r2SCAN meta-GGA predicts that La$_{31}$V [P4/mmm] has a bulk modulus B$_0$ of 19 GPa.
r2SCAN meta-GGA gives GdAl3 [Pm-3m] a bulk modulus B$_0$ of 80 GPa.
r2SCAN meta-GGA gives Mg$_{14}$ZrCd [P-6m2] a bulk modulus B$_0$ of 44 GPa.
r2SCAN meta-GGA predicts that NaBiO$_2$ [C2/c] has a bulk modulus B$_0$ of 48 GPa.
r2SCAN meta-GGA gives La$_4$Zn$_2$N [C2/m] a bulk modulus B$_0$ of 47 GPa.
r2SCAN+rVV10 predicts that Cu16Cd8Sn7ReTe16S16 [Fmm2] has a bulk modulus B$_0$ of 62 GPa.
r2SCAN meta-GGA predicts that C2 Mn2 Y1 [Fddd] has a bulk modulus B$_0$ of 135 GPa.
r2SCAN+rVV10 predicts that MnAs$_2$Se$_4$ [R-3m] has a bulk modulus B$_0$ of 42 GPa.
r2SCAN meta-GGA predicts that HfCoGe [Pnma] has a bulk modulus B$_0$ of 164 GPa.
r2SCAN meta-GGA gives Ca$_2$Ni$_{16}$Ga [R3m] a bulk modulus B$_0$ of 150 GPa.
r2SCAN meta-GGA predicts that Ti$_5$VIr$_6$ [Immm] has a bulk modulus B$_0$ of 245 GPa.
r2SCAN+rVV10 gives Bi2InSe4 [R-3m] a bulk modulus B$_0$ of 36 GPa.
r2SCAN meta-GGA predicts that Zn$_2$Sn$_3$O$_8$ [C2/m] has a bulk modulus B$_0$ of 138 GPa.
r2SCAN+rVV10 predicts that CaSn7(SCN)8F8 [Cm] has a bulk modulus B$_0$ of 19 GPa.
r2SCAN meta-GGA predicts that IrPt2 [P-3m1] has a bulk modulus B$_0$ of 305 GPa.
r2SCAN meta-GGA gives Hf$_4$CoAg [F-43m] a bulk modulus B$_0$ of 134 GPa.
r2SCAN meta-GGA gives SrFeIrO6 [P312] a bulk modulus B$_0$ of 108 GPa.
r2SCAN meta-GGA gives Hf$_3$Al$_4$C$_6$ [R-3m] a bulk modulus B$_0$ of 205 GPa.
r2SCAN meta-GGA gives Ti$_3$ON [C2/m] a bulk modulus B$_0$ of 207 GPa.
r2SCAN meta-GGA gives Pr$_2$MgPd$_2$ [P4/mbm] a bulk modulus B$_0$ of 70 GPa.
r2SCAN meta-GGA predicts that AgTaWO$_6$ [Ima2] has a bulk modulus B$_0$ of 114 GPa.
r2SCAN+rVV10 predicts that LaSi$_3$N$_5$ [P2$_1$2$_1$2$_1$] has a bulk modulus B$_0$ of 179 GPa.
r2SCAN meta-GGA predicts that Bi$_2$Ge$_2$Se$_5$ [P-3m1] has a bulk modulus B$_0$ of 28 GPa.
r2SCAN+rVV10 gives Ta$_2$Te$_3$ [C2/m] a bulk modulus B$_0$ of 43 GPa.
r2SCAN meta-GGA predicts that V$_4$AlC$_3$ MAX phase [P6$_3$/mmc] has a bulk modulus B$_0$ of 232 GPa.
r2SCAN meta-GGA gives La$_3$ScO$_6$ [P2$_1$/c] a bulk modulus B$_0$ of 140 GPa.
r2SCAN meta-GGA gives BaDyCuTe$_3$ [Cmcm] a bulk modulus B$_0$ of 39 GPa.
r2SCAN meta-GGA predicts that Li$_2$PtGa [F-43m] has a bulk modulus B$_0$ of 92 GPa.
r2SCAN meta-GGA gives yavapaiite-type BaTi(PO$_4$)$_2$ a bulk modulus B$_0$ of 70 GPa.
r2SCAN+rVV10 predicts that Ag$_2$MgSiSe$_4$ [I-42m] has a bulk modulus B$_0$ of 57 GPa.
r2SCAN meta-GGA gives Ni4GaGe3 [Cm] a bulk modulus B$_0$ of 154 GPa.
r2SCAN meta-GGA gives LaMgRu [Cmce] a bulk modulus B$_0$ of 53 GPa.